Computed values

bixbyite In2O3 (Ia-3), Ca on In's site, C2-symmetric In site, charge +1, no free-carrier scattering
functional: PBEsol (partly with r²SCAN force constants) + T-matrix and Boltzmann transport
remark: the same calculation in r2SCAN missed its lab check on dopants that give free carriers; the defect's scattering is probably a little low
κ_L at 300 K with 1 × 10¹⁷ defects/cm³: 12.8 W/mK
phonon heat conductivity for 1 × 10¹⁸ defects per cubic centimetre at 300 K: 12.8 W/mK
phonon contribution to the thermal conductivity at 300 K with 1 × 10¹⁹ defects per cm³: 12.5 W/mK
phononic thermal conductivity at 300 K with 1 × 10²⁰ defects per cubic centimeter: 10.7 W/mK
lattice part of the thermal conductivity at 300 K with 1 × 10²¹ defects per cm³: 6.09 W/mK

beta-Si3N4 (P6_3/m), point defect S_N, N 2c site on the threefold axis, -1 charge state, free-carrier scattering neglected, defect concentration 1 × 10²⁰ cm⁻³
functional: PBEsol (partly with r²SCAN force constants) + T-matrix and Boltzmann transport
remark: the same calculation in r2SCAN missed its lab check on dopants that give free carriers; the defect's scattering is probably a little low; this method makes the pure crystal's conductivity far too high
lattice thermal conductivity perpendicular to the c axis at 300 K: 63.9 W/mK
κ_ph(300 K) along c: 122 W/mK

zinc-blende GeSi, point defect Co_Ge, ordered approximant, zero net defect charge, unpaired electrons: 1
functional: PBEsol (partly with r²SCAN force constants) + T-matrix and Boltzmann transport
remark: the same calculation in r2SCAN missed its lab check; leaves out scattering by the defect's spin or reorientation; rough, as its electronic state depends on the k-points; the real, disordered material conducts heat much less well
κ_L at 300 K with 1 × 10¹⁷ defects/cm³: 107 W/mK
phonon heat conductivity for 1 × 10¹⁸ defects per cubic centimetre at 300 K: 96.0 W/mK
phonon contribution to the thermal conductivity at 300 K with 1 × 10¹⁹ defects per cm³: 68.3 W/mK
phononic thermal conductivity at 300 K with 1 × 10²⁰ defects per cubic centimeter: 31.5 W/mK
lattice part of the thermal conductivity at 300 K with 1 × 10²¹ defects per cm³: 10.6 W/mK

alpha-Ga2O3 (R-3c), interstitial Cu, charge +1, no free-carrier scattering, 1e20 defects/cm³, averaged over directions
functional: r²SCAN + T-matrix and Boltzmann transport
remark: this method missed its lab check on dopants that give free carriers; the defect's scattering is probably a little low; rough, as an atom is too loosely held to be harmonic
LTC at 300 K with the defect modelled as massless and altering only the interatomic force constants: 12.7 W/mK

4H-SiC (P6_3mc), point defect As_i, 4H, q = 0, 1 unpaired electron, averaged over crystal directions
functional: r²SCAN + T-matrix and Boltzmann transport
remark: this method missed its lab check; leaves out scattering by the defect's spin or reorientation; rough, as it's largely extrapolated to long waves
lattice part of the thermal conductivity at 300 K with 1 × 10²¹ defects per cm³: 51.5 W/mK

diamond (C), point defect Be_C, defect conc. 1E20/cm3, q = +1, 3 unpaired e⁻, excl. free-carrier scattering
functional: r²SCAN + T-matrix and Boltzmann transport
remark: this method missed its lab check on dopants that give free carriers; leaves out scattering by the defect's spin or reorientation
κ_L (300 K, boundary MFP 20 nm): 63.6 W/mK
κ_L (300 K, boundary MFP 100 nm): 181 W/mK
κ_L (300 K, boundary MFP 1000 nm): 433 W/mK

ZnTe (F-43m), point defect N_Te, 1×10²⁰ cm⁻³ of defects in the -1 charge state, neglecting phonon-carrier scattering
functional: PBEsol (partly with r²SCAN force constants) + T-matrix and Boltzmann transport
remark: the same calculation in r2SCAN missed its lab check on dopants that give free carriers; the defect's scattering is probably a little low
κ_L (300 K, boundary MFP 20 nm): 2.27 W/mK
κ_L (300 K, boundary MFP 100 nm): 4.54 W/mK
κ_L (300 K, boundary MFP 1000 nm): 9.37 W/mK

wurtzite AlN (P63mc), W on Al's site, charge +2, 1 unpaired electron, no free-carrier scattering, 1e20 defects/cm³, averaged over directions
functional: r²SCAN + T-matrix and Boltzmann transport
remark: this method missed its lab check on dopants that give free carriers; the defect's scattering is probably a little low; leaves out scattering by the defect's spin or reorientation; the force constants are rough
lattice thermal conductivity κ_L at 300 K including only the force-constant perturbation of the defect: 149 W/mK

ZnInGaO4 (R3m), point defect Fe_In, orientationally averaged, ordered configuration, 1×10²⁰ cm⁻³ defects in the +1 charge state with 4 unpaired electrons each, without scattering by free carriers
functional: PBEsol (partly with r²SCAN force constants) + T-matrix and Boltzmann transport
remark: the same calculation in r2SCAN missed its lab check on dopants that give free carriers; leaves out scattering by the defect's spin or reorientation; the change in the bonds probably reaches beyond the atoms calculated; the real, disordered material conducts heat much less well
phonon thermal conductivity at 300 K with the defect's mass mismatch but unchanged force constants: 21.9 W/mK

diamond cubic Si (Fd-3m), interstitial B, charge -1, no free-carrier scattering, 1e20 defects/cm³
functional: PBEsol (partly with r²SCAN force constants) + T-matrix and Boltzmann transport
remark: the same calculation in r2SCAN missed its lab check on dopants that give free carriers; rough, as its electronic state depends on the k-points; sensitive to a small gap between the defect's levels
κ_L (300 K, boundary MFP 20 nm): 10.8 W/mK
κ_L (300 K, boundary MFP 100 nm): 18.9 W/mK
κ_L (300 K, boundary MFP 1000 nm): 28.5 W/mK

tetragonal rutile SnO2, point defect Ni_i, defect conc. 1E20/cm3, q = +2, 2 unpaired e⁻, directional avg., excl. free-carrier scattering
functional: HSE06 (partly with r²SCAN force constants) + T-matrix and Boltzmann transport
remark: the same calculation in r2SCAN missed its lab check on dopants that give free carriers; the defect's scattering is probably a little low; leaves out scattering by the defect's spin or reorientation
LTC at 300 K with the defect modelled as massless and altering only the interatomic force constants: 34.3 W/mK

wurtzite GaN, point defect Ni_Ga, defect conc. 1E20/cm3, q = -1, 2 unpaired e⁻, directional avg., excl. free-carrier scattering
functional: HSE06 (partly with r²SCAN force constants) + T-matrix and Boltzmann transport
remark: the same calculation in r2SCAN missed its lab check on dopants that give free carriers; the defect's scattering is probably a little low; leaves out scattering by the defect's spin or reorientation; from a small supercell, whose images affect the defect strongly
κ_L (300 K, boundary MFP 20 nm): 18.2 W/mK
κ_L (300 K, boundary MFP 100 nm): 42.6 W/mK
κ_L (300 K, boundary MFP 1000 nm): 79.3 W/mK